Calculated properties

With r²SCAN, we obtain for tetragonal SrCoNiGe2 (I-4m2, no. 119) an absolute value of eQV_zz/h at the cobalt nucleus of 19.6 MHz, a highest ν_NQR(Co) of 4.19 MHz, a principal EFG component V_zz at the Ni site of -0.95 ×10²¹ V/m², a nickel electric field gradient (EFG) asymmetry parameter of 0.05, an absolute value of eQV_zz/h at the nickel nucleus of 3.72 MHz and a highest ν_NQR(Ni) of 1.86 MHz. Calculations on tetragonal Zr2Au2In (P4/mbm, no. 127) with r²SCAN yield an absolute value of eQV_zz/h at the indium nucleus of 98.8 MHz and a highest ν_NQR(In) of 16.5 MHz. Calculations on monoclinic Li3Sc2HfS6 (C2/m, no. 12) with r²SCAN yield an absolute value of eQV_zz/h at the hafnium nucleus of 231 MHz and a highest ν_NQR(Hf) of 49.5 MHz. Calculations on trigonal Sc2Cu6Zn (P-3m1, no. 164) with r²SCAN yield an absolute value of eQV_zz/h at the copper nucleus of 12.3 MHz, a highest ν_NQR(Cu) of 6.39 MHz, a principal EFG component V_zz at the Zn site of -0.79 ×10²¹ V/m², a zinc electric field gradient (EFG) asymmetry parameter of 0.00, an absolute value of eQV_zz/h at the zinc nucleus of 2.32 MHz and a highest ν_NQR(Zn) of 0.697 MHz. With r2SCAN+rVV10, we obtain for trigonal Na3InCl6 (P-31c, no. 163) an absolute value of eQV_zz/h at the chlorine nucleus of 20.4 MHz and a highest ν_NQR(Cl) of 10.3 MHz. Calculations on orthorhombic Sr3CaSb2S (Immm, no. 71) with r2SCAN+rVV10 yield an absolute value of eQV_zz/h at the antimony nucleus of 133 MHz, a highest ν_NQR(Sb) of 35.7 MHz, a principal EFG component V_zz at the S site of 3.87 ×10²¹ V/m², a sulfur electric field gradient (EFG) asymmetry parameter of 0.79, an absolute value of eQV_zz/h at the sulfur nucleus of 6.50 MHz and a highest ν_NQR(S) of 3.57 MHz. Calculations on CaMg2At6 (C2/m) with r2SCAN+rVV10 yield an absolute value of eQV_zz/h at the magnesium nucleus of 0.351 MHz and a highest ν_NQR(Mg) of 0.094 MHz. Calculations on Sr2PtCuN (P4/mmm) with r²SCAN yield an absolute value of eQV_zz/h at the copper nucleus of 50.6 MHz, a highest ν_NQR(Cu) of 25.3 MHz, a principal EFG component V_zz at the N site of 3.43 ×10²¹ V/m², a nitrogen electric field gradient (EFG) asymmetry parameter of 0.00, an absolute value of eQV_zz/h at the nitrogen nucleus of 1.69 MHz and a highest ν_NQR(N) of 1.27 MHz. Calculations on tetragonal CaSc2AlO (P4/mmm, no. 123) with r²SCAN yield an absolute value of eQV_zz/h at the scandium nucleus of 14.4 MHz, a highest ν_NQR(Sc) of 2.77 MHz, a principal EFG component V_zz at the Al site of 0.49 ×10²¹ V/m², an aluminum electric field gradient (EFG) asymmetry parameter of 0.00, an absolute value of eQV_zz/h at the aluminum nucleus of 1.75 MHz and a highest ν_NQR(Al) of 0.525 MHz. With r2SCAN+U, we obtain for MnNb2O6 (Pbcn) an absolute value of eQV_zz/h at the niobium nucleus of 53.1 MHz and a highest ν_NQR(Nb) of 8.82 MHz. With r²SCAN, we obtain for tetragonal IrZnBi (I4/mmm, no. 139) an absolute value of eQV_zz/h at the bismuth nucleus of 115 MHz and a highest ν_NQR(Bi) of 19.2 MHz. With r²SCAN, we obtain for tetragonal MgS (P4_2/mnm, no. 136) an absolute value of eQV_zz/h at the sulfur nucleus of 1.44 MHz and a highest ν_NQR(S) of 0.724 MHz. Calculations on tetragonal Ba2Zn4InGe3 (P-4m2, no. 115) with r²SCAN yield an absolute value of eQV_zz/h at the indium nucleus of 331 MHz and a highest ν_NQR(In) of 55.1 MHz. Calculations on tetragonal La2ZnGa4Al3 (P-4m2, no. 115) with r²SCAN yield an absolute value of eQV_zz/h at the zinc nucleus of 9.19 MHz and a highest ν_NQR(Zn) of 2.76 MHz. With r²SCAN, we obtain for orthorhombic CsRuTeO6 (Imma, no. 74) an absolute value of eQV_zz/h at the ruthenium nucleus of 90.4 MHz, a highest ν_NQR(Ru) of 26.9 MHz, a principal EFG component V_zz at the Te site of 11.0 ×10²¹ V/m² and a tellurium electric field gradient (EFG) asymmetry parameter of 0.56. With r2SCAN+rVV10, we obtain for KGeAsTe3 (P21/m) an absolute value of eQV_zz/h at the germanium nucleus of 28.6 MHz, a highest ν_NQR(Ge) of 4.76 MHz, a principal EFG component V_zz at the As site of -2.48 ×10²¹ V/m², an arsenic electric field gradient (EFG) asymmetry parameter of 0.81, an absolute value of eQV_zz/h at the arsenic nucleus of 18.7 MHz and a highest ν_NQR(As) of 10.3 MHz. With r²SCAN, we obtain for orthorhombic Tl2PaTaO8 (Cmmm, no. 65) an absolute value of eQV_zz/h at the tantalum nucleus of 1085 MHz and a highest ν_NQR(Ta) of 230 MHz. With r²SCAN, we obtain for tetragonal Ca2YMgO (P4/mmm, no. 123) an absolute value of eQV_zz/h at the oxygen nucleus of 1.32 MHz and a highest ν_NQR(O) of 0.397 MHz. Calculations on orthorhombic LiGe2N3 (Cmc2_1, no. 36) with r²SCAN yield an absolute value of eQV_zz/h at the germanium nucleus of 39.0 MHz and a highest ν_NQR(Ge) of 6.50 MHz. Calculations on orthorhombic LaZn2GaGe (Imm2, no. 44) with r²SCAN yield an absolute value of eQV_zz/h at the gallium nucleus of 26.7 MHz, a highest ν_NQR(Ga) of 13.9 MHz, a principal EFG component V_zz at the Ge site of -3.68 ×10²¹ V/m², a germanium electric field gradient (EFG) asymmetry parameter of 0.39, an absolute value of eQV_zz/h at the germanium nucleus of 17.4 MHz and a highest ν_NQR(Ge) of 2.87 MHz. Calculations on trigonal CaGeIrO6 (P-31c, no. 163) with r²SCAN yield an absolute value of eQV_zz/h at the germanium nucleus of 8.64 MHz, a highest ν_NQR(Ge) of 1.44 MHz, a principal EFG component V_zz at the O site of 6.78 ×10²¹ V/m², an oxygen electric field gradient (EFG) asymmetry parameter of 0.64, an absolute value of eQV_zz/h at the oxygen nucleus of 4.20 MHz and a highest ν_NQR(O) of 1.18 MHz. With r2SCAN+U, we obtain for orthorhombic Bi2CuIrO8 (Cmmm, no. 65) an absolute value of eQV_zz/h at the copper nucleus of 91.5 MHz and a highest ν_NQR(Cu) of 48.0 MHz. Calculations on orthorhombic SrZnO2 (Pnma, no. 62) with r²SCAN yield an absolute value of eQV_zz/h at the zinc nucleus of 12.9 MHz and a highest ν_NQR(Zn) of 3.87 MHz. Calculations on RbNaYF5 (C2/c) with r²SCAN yield an absolute value of eQV_zz/h at the sodium nucleus of 1.86 MHz, a highest ν_NQR(Na) of 0.981 MHz, a principal EFG component V_zz at the Y site of 5.52 ×10²¹ V/m² and an yttrium electric field gradient (EFG) asymmetry parameter of 0.46. With r2SCAN+rVV10, we obtain for tetragonal K2CaYbSb2 (P-4m2, no. 115) an absolute value of eQV_zz/h at the calcium nucleus of 1.25 MHz, a highest ν_NQR(Ca) of 0.267 MHz, a principal EFG component V_zz at the Sb site of 4.22 ×10²¹ V/m², an antimony electric field gradient (EFG) asymmetry parameter of 0.09, an absolute value of eQV_zz/h at the antimony nucleus of 55.4 MHz and a highest ν_NQR(Sb) of 16.6 MHz. With r2SCAN+rVV10, we obtain for rhombohedral Sr2Ni2Si (R-3m, no. 166) an absolute value of eQV_zz/h at the nickel nucleus of 17.5 MHz, a highest ν_NQR(Ni) of 8.73 MHz, a principal EFG component V_zz at the Si site of 5.06 ×10²¹ V/m² and a silicon electric field gradient (EFG) asymmetry parameter of 0.00. Calculations on orthorhombic Ta2MoMn (Pmma, no. 51) with r²SCAN yield an absolute value of eQV_zz/h at the manganese nucleus of 11.6 MHz and a highest ν_NQR(Mn) of 3.26 MHz. With r²SCAN, we obtain for hexagonal Zr2Mn3Si (P6_3/mmc, no. 194) an absolute value of eQV_zz/h at the manganese nucleus of 24.2 MHz, a highest ν_NQR(Mn) of 7.19 MHz, a principal EFG component V_zz at the Si site of -1.58 ×10²¹ V/m² and a silicon electric field gradient (EFG) asymmetry parameter of 0.08. With r²SCAN, we obtain for tetragonal Tm2MgGe2 (P4/mbm, no. 127) an absolute value of eQV_zz/h at the germanium nucleus of 46.7 MHz and a highest ν_NQR(Ge) of 7.41 MHz. With r2SCAN+rVV10, we obtain for trigonal KNaHfBr6 (P-31c, no. 163) an absolute value of eQV_zz/h at the sodium nucleus of 0.428 MHz, a highest ν_NQR(Na) of 0.214 MHz, a principal EFG component V_zz at the Hf site of -1.30 ×10²¹ V/m², a hafnium electric field gradient (EFG) asymmetry parameter of 0.00, an absolute value of eQV_zz/h at the hafnium nucleus of 106 MHz and a highest ν_NQR(Hf) of 22.7 MHz. With r2SCAN+rVV10, we obtain for orthorhombic BaIn2Bi (Cmcm, no. 63) an absolute value of eQV_zz/h at the bismuth nucleus of 683 MHz and a highest ν_NQR(Bi) of 112 MHz. Calculations on monoclinic K2MnIn2O6 (C2/m, no. 12) with r2SCAN+U yield an absolute value of eQV_zz/h at the manganese nucleus of 6.99 MHz, a highest ν_NQR(Mn) of 1.88 MHz, a principal EFG component V_zz at the In site of 8.51 ×10²¹ V/m², an indium electric field gradient (EFG) asymmetry parameter of 0.03, an absolute value of eQV_zz/h at the indium nucleus of 159 MHz and a highest ν_NQR(In) of 26.5 MHz.